Computed values

Formula; Symmetry; Functional; E(VB) − E(VB−1) [eV]
β-NbO(PO4); P21/c; DFT-r2SCAN; 0.00
La2AgS4; P21/c; DFT-r2SCAN; 0.00
K2PtTe2; Immm; r²SCAN+rVV10; 0.86
AgAlGeSe4; I-4; r²SCAN+rVV10; 0.25